CdHg2ZnTe4 [P-4m2], +1% biaxial strain in the (110) plane by HSE06 => computed bandgap 0.7 eV